reaction H2* → 2 H* on Si-terminated PtSi(011) (axes b < a < c) precovered with 15.8 Si per nm², slab area 1.58 × 10⁻¹⁴ cm² per cell
functional: r²SCAN+rVV10//rev-vdW-DF2
remark: the same calculation in rev-vdW-DF2 missed its lab check on clean surfaces' barriers; the surface itself rearranges; the layer rearranges into a lower form than its reference; an adsorbed state may be short-lived; the search may have missed a lower arrangement of the layer
reverse activation barrier from the separately adsorbed products: 1.85 eV

*H2O → *OH + *H on (CH3)3CN*-precovered Mo(321), 3.0 (CH3)3CN* nm⁻², slab area 1.67 × 10⁻¹⁴ cm² per cell
functional: RPBE//rev-vdW-DF2
remark: the layer has a lower arrangement that the search missed; counts from the reactant's rearranged layer; the top may be too high, as its layer is in a higher form than the reactant's; the search may have missed a lower arrangement of the layer
reverse activation barrier from the separately adsorbed products: 2.42 eV

the reaction Mo(C6H6)* → Mo(cyclo[CCHCHCHCHCH])* + H* on Si-terminated Mo3Si(110) precovered with 17.7 Si per nm², 1.35 nm² cell
functional: r²SCAN+rVV10//rev-vdW-DF2
remark: the same calculation in rev-vdW-DF2 missed its lab check on clean surfaces' barriers; the surface itself rearranges; the layer rearranges into a lower form than its reference; the barrier may be far too high, as the path may not begin at the reactant's lowest pose; the search may have missed a lower arrangement of the layer; the barrier may be too low, as DFT didn't follow the whole path
reverse activation barrier from the separately adsorbed products: 2.19 eV

scission of Si3H8* into SiH3SiH2* and SiH3* on Si-terminated MoSi2 (112) in its tetragonal form, precovered with 6.5 Br atoms per nm², slab area 1.24 × 10⁻¹⁴ cm² per cell
functional: optB88-vdW//rev-vdW-DF2
remark: the same calculation in rev-vdW-DF2 missed its lab check on clean surfaces' barriers; the surface itself rearranges; the layer rearranges into a higher form than its reference, and a lower one may exist; the layer has a lower arrangement that the search missed; the barrier may be too high, as the path starts above the reactants' lowest state
reverse activation barrier from the separately adsorbed products: 1.80 eV

CHC* → CH* + C* on N/Ir(111) (N precoverage = 5.8 nm⁻²), slab area 1.03 × 10⁻¹⁴ cm² per cell
functional: r²SCAN+rVV10//rev-vdW-DF2
remark: the same calculation in rev-vdW-DF2 missed its lab check on clean surfaces' barriers
reverse activation barrier from the separately adsorbed products: 1.40 eV

AlH(CH3)2* dissociation to AlH(CH3)* and CH3* on Al–Co-terminated CoAl(110) with an adlayer of 14.3 Al atoms nm⁻², slab area 0.91 × 10⁻¹⁴ cm² per cell
functional: r²SCAN+rVV10//rev-vdW-DF2
remark: the same calculation in rev-vdW-DF2 missed its lab check on clean surfaces' barriers; the slab's lower magnetic state isn't used
reverse activation barrier from the separately adsorbed products: 0.50 eV
energy of the transition state relative to the gas-phase reactant: -1.78 eV

reaction SiH2Cl2* → SiH2Cl* + Cl* on Ni/Si-terminated NiSi(111) with 1.9 dmap (1-dimethylamino-2-propoxide) per nm² preadsorbed, 1.54 nm² cell, dmap: 1-dimethylamino-2-propoxide
functional: RPBE//rev-vdW-DF2
remark: the layer has a lower arrangement that the search missed; the barrier may be too high, as the path starts above the reactants' lowest state; only an estimate, as no saddle converged
reverse activation barrier from the separately adsorbed products: 2.11 eV
energy of the transition state relative to the gas-phase reactant: 1.62 eV

the reaction CH3OH* → CH3* + OH* on Ru(0001) precovered with 5.9 CH3 per nm², 1.02 nm² cell
functional: RPBE//rev-vdW-DF2
reverse activation barrier from the separately adsorbed products: 1.96 eV
energy of the transition state relative to the gas-phase reactant: 1.67 eV
energy of the transition state less that on the clean surface, both relative to the gas: -0.03 eV

Al(CH3)3* → Al(CH3)2* + CH3* on RuAl(100) with Al termination and a CH3 precoverage of 6.5 per nm², slab area 1.07 × 10⁻¹⁴ cm² per cell
functional: r²SCAN+rVV10//rev-vdW-DF2
remark: the same calculation in rev-vdW-DF2 missed its lab check on clean surfaces' barriers; the layer rearranges into a higher form than its reference, and a lower one may exist; an adsorbed state may be short-lived; only an estimate, as no saddle converged
reverse activation barrier from the separately adsorbed products: 0.79 eV

reaction SiH3Cl* → SiH2Cl* + H* on Si-terminated MnP-type RhSi(011) (axes b < a < c) precovered with 4.4 CH2CHCH2 per nm², slab area 1.58 × 10⁻¹⁴ cm² per cell
functional: r²SCAN+rVV10//rev-vdW-DF2
remark: the same calculation in rev-vdW-DF2 missed its lab check on clean surfaces' barriers; the layer rearranges into a higher form than its reference, and a lower one may exist; DFT didn't follow the whole path
reverse activation barrier from the separately adsorbed products: 1.67 eV
energy of the transition state relative to the gas-phase reactant: 0.43 eV

H loss from Si3H8* to give SiH3SiHSiH3* and H* on the Si-terminated (111) facet of NiSi2 already carrying 15.6 Ni adatoms per nm², slab area 1.15 × 10⁻¹⁴ cm² per cell
functional: RPBE//rev-vdW-DF2
remark: the surface itself rearranges; an adsorbate has partly split; an adsorbed state may be short-lived; the barrier may be far too high, as the path may not begin at the reactant's lowest pose
reverse activation barrier from the separately adsorbed products: 0.04 eV

dissociation of adsorbed Si2H6 into 2 SiH3* on Si-terminated NbSi2(10-12) precovered with 7.8 CH3O nm⁻², slab area 1.53 × 10⁻¹⁴ cm² per cell
functional: optB88-vdW//rev-vdW-DF2
remark: the same calculation in rev-vdW-DF2 missed its lab check on clean surfaces' barriers; the surface itself rearranges; the layer rearranges into a higher form than its reference, and a lower one may exist; the barrier may be too low, as DFT didn't follow the whole path
reverse activation barrier from the separately adsorbed products: 2.21 eV

the reaction Al(dmap)(CH3)2* → Al(dmap)(CH3)* + CH3* on Al-terminated θ-CuAl2(001) precovered with 3.3 dmap per nm², 1.83 nm² cell, dmap: 1-dimethylamino-2-propoxide
functional: RPBE//rev-vdW-DF2
remark: the surface itself rearranges; the layer rearranges into a higher form than its reference, and a lower one may exist
reverse activation barrier from the separately adsorbed products: 2.49 eV
energy of the transition state relative to the gas-phase reactant: 3.97 eV

Si3H8* → SiH3SiH2SiH2* + H* on δ-Ni2Si(100) (b < a < c), Ni-terminated, 5.7 Cl nm⁻² precoverage, slab area 1.05 × 10⁻¹⁴ cm² per cell
functional: optB88-vdW//rev-vdW-DF2
remark: the same calculation in rev-vdW-DF2 missed its lab check on clean surfaces' barriers; an adsorbate has partly split
reverse activation barrier from the separately adsorbed products: 0.78 eV

NH* → H* + N* on NH-precovered Rh(211) (9.4 NH/nm²), slab area 1.07 × 10⁻¹⁴ cm² per cell
functional: optB88-vdW//rev-vdW-DF2
remark: the same calculation in rev-vdW-DF2 missed its lab check on clean surfaces' barriers; the layer rearranges into a higher form than its reference, and a lower one may exist
reverse activation barrier from the separately adsorbed products: 0.59 eV

surface reaction SiH3Cl(ads) → SiH2Cl(ads) + H(ads) on Co/Si-terminated CoSi(100) initially covered with 8.5 Cl adatoms per nm², slab area 1.17 × 10⁻¹⁴ cm² per cell
functional: RPBE//rev-vdW-DF2
remark: the surface itself rearranges; the layer rearranges into a higher form than its reference, and a lower one may exist
reverse activation barrier from the separately adsorbed products: 0.56 eV

surface reaction HCl(ads) → Cl(ads) + H(ads) on tetragonal WSi2(112) (Si-terminated, N precoverage 7.2 nm⁻²), slab area 1.24 × 10⁻¹⁴ cm² per cell
functional: optB88-vdW//rev-vdW-DF2
remark: the same calculation in rev-vdW-DF2 missed its lab check on clean surfaces' barriers; the surface itself rearranges; the saddle has no imaginary mode on a rigid slab
reverse activation barrier from the separately adsorbed products: 1.99 eV

reaction TaF* → Ta* + F* on Al-terminated Al3Ta(110) precovered with 9.3 C per nm², slab area 1.4 × 10⁻¹⁴ cm² per cell
functional: r²SCAN+rVV10//rev-vdW-DF2
remark: the same calculation in rev-vdW-DF2 missed its lab check on clean surfaces' barriers; the surface itself rearranges; the layer rearranges into a lower form than its reference; the layer has a lower arrangement that the search missed; the barrier may be too high, as the path starts above the reactants' lowest state; the saddle has no imaginary mode on a rigid slab; counts from the reactant's rearranged layer; the top may be too high, as its layer is in a higher form than the reactant's; the search may have missed a lower arrangement of the layer; may include a further rebuilding of the surface; the barrier may be too low, as DFT didn't follow the whole path
reverse activation barrier from the separately adsorbed products: 2.90 eV

the reaction H2O* → OH* + H* on Si-terminated IrSi(011) (axes b < a < c) precovered with 5.1 OH per nm², 1.57 nm² cell
functional: RPBE//rev-vdW-DF2
remark: the layer rearranges into a higher form than its reference, and a lower one may exist
reverse activation barrier from the separately adsorbed products: 0.89 eV

the reaction AlH(CH3)2* → Al(CH3)2* + H* on Al/Ni-terminated NiAl(110) precovered with 2.4 acac per nm², 1.64 nm² cell, acac: acetylacetonate
functional: r²SCAN+rVV10//rev-vdW-DF2
remark: the same calculation in rev-vdW-DF2 missed its lab check on clean surfaces' barriers; the layer rearranges into a lower form than its reference
reverse activation barrier from the separately adsorbed products: 0.63 eV

reaction SiCl* → Cl* + Si* on Ru/Si-terminated CsCl-type RuSi(110) precovered with 6.2 P per nm², slab area 0.97 × 10⁻¹⁴ cm² per cell
functional: RPBE//rev-vdW-DF2
remark: the surface itself rearranges; the barrier may be too high, as the path starts above the reactants' lowest state
reverse activation barrier from the separately adsorbed products: 0.00 eV

reaction Al(CH3)* → Al* + CH3* on Al-terminated Al3Ti(110) precovered with 10.7 C per nm², slab area 1.4 × 10⁻¹⁴ cm² per cell
functional: r²SCAN+rVV10//rev-vdW-DF2
remark: the same calculation in rev-vdW-DF2 missed its lab check on clean surfaces' barriers; the surface itself rearranges; the layer rearranges into a lower form than its reference; the layer has a lower arrangement that the search missed; the saddle has no imaginary mode on a rigid slab; may include a further rebuilding of the surface
reverse activation barrier from the separately adsorbed products: 0.83 eV